DFT results

At the r2SCAN+rVV10 level, the band of the antisymmetric Si-Cl stretch of Cl bonded to Si (one mode per cell) at the reacting site after the step SiHCl3(g) → SiHCl2* + Cl* (at two bonded surface atoms (bare Si and bare Si)) on otherwise hydrogen-covered silicon (110) face (cell area 1.3 nm²) (remark: the product may have lower forms) shows a wave number (harmonic) of 561 1/cm and a harmonic band position after H → D exchange of 549 1/cm.
At the r2SCAN level, a N-for-O substitution (N<sub>O</sub>) in IGZO (InGaZnO<sub>4</sub>) (P2/m) (Ga and Zn ordered in rows, charge -1, Cs symmetry, local vibrational mode: the 2nd highest of 2) (remark: its lab check passed, but had no case like this; may lie within the host's longitudinal optical band) shows a wave number within the harmonic approximation of 709 1/cm.
According to PBEsol at r2SCAN's lattice, a defect pair of an Al-for-Hf substitution and H in an interstitial position (Al<sub>Hf</sub>–H<sub>i</sub>) in ordered Hf<sub>0.5</sub>Zr<sub>0.5</sub>O<sub>2</sub> (Pc) (polar orthorhombic phase, Hf and Zr in alternate (001) planes, charge -2, C1 symmetry, local vibrational mode: the highest of 3) has a harmonic frequency calculated in the 96-atom host supercell with one k-point of 1478 1/cm.
At the PBEsol level, the band of the wag of NH2 bonded to Ga (mixed with the torsion of NH3 bonded to Ga; torsion of NH2 bonded to Ga; the 3rd highest in wavenumber of 3 such; 2 modes per cell) on GaN(0001) with NH<sub>3</sub> on one quarter of the topmost Ga atoms and NH<sub>2</sub> on all the others (cell area 1.0 nm²) (remark: the slab has an unscreened polarization field) shows an intensity-weighted average harmonic wavenumber of 607 1/cm.
At the r2SCAN+rVV10 level, the band of the torsion of OH bonded to Si (mixed with the motion of the slab's own bonds; one mode per cell) at the reacting site after the step O-H* + SiMe3Cl → O-SiMe3* + HCl on a-SiO<sub>2</sub> terminated by OH at an areal density of 4.1 nm⁻² (cell area 1.5 nm²) (remark: such values missed their lab check in r2SCAN+rVV10; one small patch, and a learned potential made the glass; the product may have lower forms; less sure, as it couples to atoms that were held) shows a wave number (harmonic) of 753 1/cm.
According to r2SCAN, a defect pair of a Hf-for-Zr substitution and H in an interstitial position (Hf<sub>Zr</sub>–H<sub>i</sub>) in monoclinic zirconium dioxide (P2<sub>1</sub>/c) (charge -1, C1 symmetry, local vibrational mode: the highest of 3) has a wave number within the harmonic approximation of 1443 1/cm and a harmonic frequency with the defect's H replaced by D of 1036 1/cm.
According to RPBE at r2SCAN's lattice, H in an interstitial position (H<sub>i</sub>) in wurtzite beryllia (charge -1, C3v symmetry, local vibrational mode: the 2nd highest of 2) has a wave number within the harmonic approximation of 1647 1/cm.
According to ωB97X-D3(BJ), gaseous AlClBr⁺ (singlet, cation of: bromochloroaluminium) has an ω_1 (harmonic, 4 modes in ascending order) of 128 1/cm, an ω_2 (harmonic, 4 modes in ascending order) of 130 1/cm, an ω_3 (harmonic, 4 modes in ascending order) of 344 1/cm and an ω_4 (harmonic, 4 modes in ascending order) of 767 1/cm.